Calculated properties

1. cubic diamond (carbon), complex of a carbon interstitial and substitutional boron, charge 0, spin 1/2, about Cs symmetry, nucleus: C with 3 C at 1.53 to 1.55 Å and 1 B at 1.57 Å, 2.29 Å from the atom with the most spin, mean of 2 alike: DFT-HSE06 A(¹³C) principal value (smallest in magnitude) 29.6 MHz, A(¹³C) principal value (second largest in magnitude) 30.6 MHz, largest-magnitude principal value of the ¹³C hyperfine tensor 41.7 MHz, part of the ¹³C hyperfine constant a_iso due to core-electron spin polarization -3.13 MHz
2. 4H-silicon carbide in P63mc, ruthenium-for-silicon substitution, 4H polytype, charge -1, spin 1/2, on the hexagonal site of Si, about Cs symmetry, nucleus: C with 3 Si at 1.85 to 1.87 Å and 1 Ru at 2.00 Å, 2.0 Å from the atom with the most spin, mean of 2 alike: DFT-HSE06 A(¹³C) principal value (smallest in magnitude) -2.67 MHz, A(¹³C) principal value (second largest in magnitude) -11.7 MHz, largest-magnitude principal value of the ¹³C hyperfine tensor -12.7 MHz, part of the ¹³C hyperfine constant a_iso due to core-electron spin polarization -1.46 MHz